First-principles data

Formula & Space group & Case & Functional & Remark & Result \\
\hline
MoC & P-6m2 & dissolved Ir, rich limits set by the pure elements or spontaneous vacancies, ignoring other compounds & PBEsol on r²SCAN geometries & the same calculation in r2SCAN missed its lab check & activation energy for Mo-vacancy-mediated diffusion at equilibrium under Mo-rich conditions, referenced to the most stable site 9.43 eV; equilibrium activation energy for diffusion by the Mo vacancy mechanism, relative to its most stable site (C-rich limit) 8.98 eV \\
Mo$_{3}$Si & Pm-3n & In solute, Δμ$_{i}$ ≤ 0 and vacancy E$_{f}$ ≥ 0 as the only bounds on the rich limits, no limits from other compounds & PBEsol on r²SCAN geometries & the same calculation in r2SCAN missed its lab check; this route is in doubt & activation energy for Mo-vacancy-mediated diffusion at equilibrium under Mo-rich conditions, referenced to the most stable site 6.65 eV; equilibrium activation energy for diffusion by the Mo vacancy mechanism, relative to its most stable site (Si-rich limit) 4.18 eV \\
MoN & Pnma & Os solute, Δμ$_{i}$ ≤ 0 and vacancy E$_{f}$ ≥ 0 as the only bounds on the rich limits, no limits from other compounds & optB86b-vdW on r²SCAN geometries & the same calculation in r2SCAN missed its lab check; the perfect host can distort, which makes this less sure; this route is in doubt & activation energy for Mo-vacancy-mediated diffusion at equilibrium under Mo-rich conditions, referenced to the most stable site 3.86 eV; equilibrium activation energy for diffusion by the Mo vacancy mechanism, relative to its most stable site (N-rich limit) 2.78 eV \\
Mo2C & Pbcn & dissolved Cd, rich limits set by the pure elements or spontaneous vacancies, ignoring other compounds & r²SCAN & this method missed its lab check & activation energy for Mo-vacancy-mediated diffusion at equilibrium under Mo-rich conditions, referenced to the most stable site 5.05 eV; equilibrium activation energy for diffusion by the Mo vacancy mechanism, relative to its most stable site (C-rich limit) 4.79 eV \\